Simulation summary

Task: estimate the HSE06//r2SCAN+rVV10 result for diamond(100)-(2×1), with one H on each dimer atom, after replacing 1.0 H per nm² by Cl (1.01 nm² cell) (remark: r2SCAN+rVV10 missed its lab check on level shifts).
Answer: vacuum-referenced VBM of the slab's upper half -5.29 eV and conduction band edge of the slab's upper half on the absolute (vacuum) scale -0.64 eV

Q: What does r2SCAN+rVV10 give for initially bare α-quartz SiO2(0001), closed by siloxane bridges, after replacing 0.7 O per nm² by S (1.44 nm² cell)?
A: The vacuum-referenced VBM of the slab's upper half is -7.52 eV and the conduction band edge of the slab's upper half on the absolute (vacuum) scale is -1.50 eV.

Q: What does r2SCAN+rVV10 give for GaN(10-10) with one OH on each top Ga and one H on each top N, after 6.1 OH per nm² are replaced by Br (0.99 nm² cell)?
A: The vacuum-referenced VBM of the slab's upper half is -6.28 eV and the conduction band edge of the slab's upper half on the absolute (vacuum) scale is -4.62 eV.